Simulation summary

Compound	Space group	Case	Method	Remark	Result
Pr2MgGe2	P4/mbm	-	r²SCAN	-	density 6.00 g/cc; formation energy ΔE_cp relative to the most competing phases -37 meV atom⁻¹; DOS at E_F 0.34 per eV per atom
orthorhombic CeO6Sc2Y	Pmn21, #31	-	r²SCAN+U	-	density 5.42 g/cc
tetragonal F6Mg2Mn	P42/mnm, #136	-	r²SCAN	the magnetic order is undecided	maximum atomic magnetic moment μ_max 4.22 Bohr magnetons; magnetisation μ_0M 0.56 T; E(lowest non-FM order) − E(FM) 0.0 meV per magnetic atom
orthorhombic Hg2Li10S7	Fmm2, #42	-	r²SCAN	-	calculated VBM–CBM gap 3.07 eV
tetragonal Co2Ti5V	P4/mmm, #123	-	r²SCAN	-	net spin moment 0.63 μB per atom
cubic AsRh	P213, #198	-	PBE	-	formation enthalpy -0.35 eV/atom
rhombohedral Fe3Mg4O7	R3, #146	-	r²SCAN+rVV10	-	net spin moment 0.00 μB per atom
cubic CuGeMn	F-43m, #216	transition: Curie	PBE force theorem	-	Curie–Weiss temperature from the magnetic force theorem 931 K; magnon bandwidth from the magnetic force theorem 156 meV; spin-wave stiffness D from the magnetic force theorem 532 meV Å²
hexagonal Ga2LiMg3Sc3	P-62m, #189	-	PBE	-	density 3.20 g/cc; formation energy ΔE_cp relative to the most competing phases 53 meV atom⁻¹; E_coh 2.92 eV/atom; DOS at E_F 0.63 per eV per atom
tetragonal BeGeO8V2	P-4, #81	-	r²SCAN	-	ε_∞ (r2SCAN) 2.88
monoclinic Ba2Na10O7	Cm, #8	-	r²SCAN	-	mean atomic volume 16.4 Å³ per atom
tetragonal C4MgNa2	I-42d, #122	-	DD-r²SCANH	-	smallest vertical gap relative to the band gap E_g, both from DD-r2SCANH 0.00 eV
Ca4SeS3	Cmmm	-	an optimally tuned hybrid (PBE-based, with a spin-orbit correction)	-	calculated direct–fundamental bandgap difference (optimally tuned hybrid functional) 0.00 eV
LiLaAu4O8	Pmm2	-	r²SCAN	-	density 8.64 g/cc; formation energy ΔE_cp relative to the most competing phases 120 meV atom⁻¹; E_coh 3.99 eV/atom
tetragonal Be5CNi	P4/mmm, #123	-	PBE	-	mean atomic volume 7.8 Å³ per atom
tetragonal F4HgMoNa2	I4/mmm, #139	-	HSE06	-	net spin moment 0.00 μB per atom